formula	case	functional	remark	s-channel spin population in the atom's projector augmented-wave sphere [electrons]	l = 1 projected spin population in the atom's PAW augmentation sphere [electrons]	nd↑ − nd↓ in the atom's PAW sphere [electrons]
a-InGaZnO₄ model prepared by cooling at 3 K/ps	Ga atom (neighbours O at 1.81, 1.82, 1.83 and 1.87 Å; nearest metal In at 2.97 Å; 3.51 Å from the defect) at interstitial H (charge 0; as H on metal; nearest metals Zn at 1.7 Å, Ga at 2.1 Å, Zn at 2.8 Å, Ga at 3.2 Å and In at 3.4 Å)	r2SCAN	a learned potential made the glass; this form is never the stable one in HSE06	-0.001	0.001	0.002